Simulation summary

r2SCAN gives La2HfZrGe2 (C2/m) a density of 7.565 g/cm³, a mean distance to the nearest neighbour of 2.989 Å, a mean distance from Zr to its 8 nearest neighbours of 2.970 Å and a mean distance from Hf to its 8 nearest neighbours of 2.957 Å.
r2SCAN predicts that HfGeO4 (Pmn21) has a density of 7.988 g/cm³, a mean distance to the nearest neighbour of 1.936 Å, a lattice constant a of 3.072 Å, a lattice constant b of 9.275 Å, a lattice constant c of 4.598 Å and a mean distance from the Hf site to its 6 nearest neighbours of 2.066 Å.